crystal & symmetry & case & functional & remark & niobium–carbon distance for the 3 closest carbon neighbors [Å] & Nb–C bond-stretching force constant (3 nearest C neighbours) [eV/Å²] & 4th shortest Nb–C interatomic distance [Å] & Nb–C stretching force constant for the 4th nearest C atom [eV/Å²] \\
\hline
4H-SiC & P63mc & Nb on Si's site, 4H polytype, quasi-cubic (k) Si site, charge -1, 2 unpaired electrons & HSE & rough, as its electronic state depends on the k-points & 2.06 & 14.0 & 2.22 & 7.5 \\